Simulation summary

crystal	symmetry	functional	result
Na$_{2}$Se$_{4}$TbY	P2/m, monoclinic	r²SCAN+rVV10	terbium 5d occupation number per atom 1.8; yttrium 4d occupation number per atom 1.8; selenium 4p occupation number per atom 4.9; barycentre of the filled part of the Se 4p band referenced to the valence band edge E$_{v}$ -1.67 eV
C$_{16}$H$_{8}$F$_{4}$I$_{2}$N$_{2}$S	C2/c, monoclinic	r²SCAN+rVV10	carbon 2p occupation number per atom 2.6; barycentre of the filled part of the C 2p band referenced to the valence band edge E$_{v}$ -5.49 eV; hydrogen 1s occupation number per atom 0.7; barycentre of the filled part of the H 1s band referenced to the valence band edge E$_{v}$ -6.38 eV; nitrogen 2p occupation number per atom 3.6; barycentre of the filled part of the N 2p band referenced to the valence band edge E$_{v}$ -4.19 eV
CaScPt2Zn2	P-3m1	DFT (r2SCAN)	scandium 3d occupation number per atom 1.9; barycentre of the filled part of the Sc 3d band referenced to the Fermi energy -2.63 eV; platinum 5d occupation number per atom 9.3; barycentre of the filled part of the Pt 5d band referenced to the Fermi energy -3.29 eV; zinc 3d occupation number per atom 10; barycentre of the filled part of the Zn 3d band referenced to the Fermi energy -7.42 eV
B$_{2}$CoFeHf	I$\bar{4}$m2, tetragonal	DFT (r2SCAN)	boron 2p occupation number per atom 2.7; barycentre of the filled part of the B 2p band referenced to the Fermi energy -4.13 eV